{"formula": "SrMg4Y3", "sg": "P4/mmm", "case": "Ag substituting for Mg, 1 in 16", "xc": "r²SCAN+SOC", "remark": "doubtful: it includes the strain energy of another functional's geometry", "substitution energy E_sub [eV]": -0.29}
{"formula": "pyrite-type lead dioxide", "sg": "Pa-3", "case": "Al_Pb defect, 1 in every 16 substituted", "xc": "r2SCAN", "substitution energy E_sub [eV]": -3.40}
{"formula": "3R-silver aluminate", "case": "As_O defect, 1 in every 14 substituted", "xc": "r2SCAN", "substitution energy E_sub [eV]": 7.53}
{"formula": "InGa2AlP4", "sg": "I-4", "case": "Zn_Al defect, 1 in every 5 substituted", "xc": "vdW-DF-C09", "remark": "doubtful: it includes the strain energy of another functional's geometry", "substitution energy E_sub [eV]": 1.53}